Simulation summary

When a sheet of InSe (two layers, turned 180°, Se over In) is calculated with PBE+D3(BJ), the theoretical smallest valence-to-conduction band gap at the same k-point is 1.149 eV.
When Li2InSb (P4/mmm) is calculated with MS2 (remark: doubtful: it includes the strain energy of another functional's geometry), the ΔHf is -0.3 eV/atom.
We ran PBE+D3(BJ) on an ultrathin sheet of NiBr2 and found that its highest spin magnetic moment among all atomic sites is 1.371 Bohr magnetons.
When cristobalite-like GeSe2 (I-42d) is calculated with PW91, the harmonic mean of the directional hole effective masses is 0.402 m0.
When CoNiGe4 (R-3m) is calculated with PBEsol, the density of states within about 0.4 eV of the Fermi energy is 0.365 states/eV per atom.
When InGaNAs (Pc) (2 + 2 superlattice) is calculated with MACE-MPA-0 (machine-learned potential), the bulk modulus K is 72 GPa.
When LaAg2 (P6/mmm) is calculated with r2SCAN+D3(BJ), the atomic volume is 24 Å³/atom.
We ran PET-OMat-S (machine-learned potential) on PdCoSi2 (Pmc2_1) and found that its atomic volume is 13 Å³/atom.